Computed values

intermetallic Sm₂MnIr₂ [C2/m, no. 12] was studied in PBEsol, where its Sm-site bond length averaged over the 15 nearest neighbours equals 3.272 Å.